Computed values

With ωB97M-V/SMD//B3LYP-D4, we obtain for the first transition state in the aqueous cleavage of the Ti-O bond of Ti(OH)3-OTi(OH)3 (a cluster model of TiO2) by two HF (3 further explicit waters, etchant at 1 mol/L, its parts already together, a path on which the metal first binds the new group; at this point: Ti-F forms) a Wiberg bond order of the Ti–F bond being formed of 0.08.